## Mg2Y3Al intermetallic (P-3m1, No. 164), at the lattice parameters of Mg2Y3In
DFT-HSE06 results
N(E) within ~0.2 eV of EF: 0.673 states/eV per atom

## MoPt2 intermetallic (Immm, No. 71), (010)-plane biaxial strain: -1%
DFT-PBEsol results
N(E) within ~0.2 eV of EF: 0.591 states/eV per atom
mean magnitude of the group velocity on the Fermi surface: 5.569 10⁵ m/s
elastic strain energy: 4.321 meV atom⁻¹
average in-plane normal stress (+ tensile, − compressive): -4.850 GPa